First-principles data

1. Ag$_{2}$GeS$_{2}$Se(100) surface (Cmc2$_{1}$), film thickness 17.7 Å: HSE12s E$_{vac}$ − E$_{VBM}$ 6.2 eV
2. GaIn$_{6}$SeTe$_{6}$ (Cm): PBEsol mean density of states in a window of roughly ±0.4 eV centred on E$_{F}$ 0.433 states/eV per atom
3. AgAl$_{4}$Co$_{2}$Ir(11$\bar{2}$0) surface (R$\bar{3}$m), film thickness 4.2 Å: r²SCAN average nearest-neighbor distance ⟨d$_{NN}$⟩ 2.514 Å, film thickness (nucleus to nucleus) 2.410 Å, shortest interatomic distance 2.472 Å
4. anti-ThCr2Si2-type BiLa$_{2}$O$_{2}$, Ga on the Bi site, 1/5 substitution: PBEsol mean density of states in a window of roughly ±0.4 eV centred on E$_{F}$ 0.293 states/eV per atom
5. Br$_{4}$Cl$_{2}$TiTl$_{2}$(110) surface (C2/m), film thickness 11.5 Å: vdW-DF2 E$_{vac}$ − E$_{VBM}$ 7.0 eV
6. AgCu6 (R-3), Pt substituting for Ag, 1 in 4: rMS-RPBEl (remark: doubtful: it includes the strain energy of another functional's geometry) substitution energy -0.9 eV
7. TiHfTaSe6 (P3m1), neutral Se vacancy (site 2 of 6), 36-atom cell: rVV10 mean density of states in a window of roughly ±0.4 eV centred on E$_{F}$ 0.497 states/eV per atom
8. inverse Heusler Fe$_{2}$GaNi(110) surface, film thickness 8.0 Å: HSE06 net spin moment 1.6 μB per atom
9. BaCaPt(100) surface (P4/nmm), film thickness 7.1 Å: PBEsol mean density of states in a window of roughly ±0.2 eV centred on E$_{F}$ 0.357 states/eV per atom
10. FH$_{5}$Rb$_{2}$Si (I4mm): PBEsol total (electronic + ionic) dielectric constant 6
11. Si$_{2}$TaZr$_{2}$(100) surface (P4/mbm), film thickness 6.8 Å: HSE06 (remark: doubtful: it includes the strain energy of another functional's geometry) specific surface energy 2.8 J/m²
12. FSe$_{2}$SrY(100) surface (P4/nmm), film thickness 8.1 Å: PBEsol E$_{vac}$ − E$_{VBM}$ 4.7 eV
13. PtSr$_{2}$Zn (Amm2): PET-MAD-S 1.6 (machine-learned potential) bulk elastic modulus 42 GPa
14. PtRu$_{6}$ (C2/m): PET-OMAD-S (machine-learned potential) cell volume per atom 14 Å³ per atom
15. AgCuGa$_{2}$SeTe$_{3}$ (P1): r²SCAN cell volume per atom 27 Å³ per atom
16. AlBr$_{6}$In (C2): r²SCAN+D3(BJ) cell volume per atom 29 Å³ per atom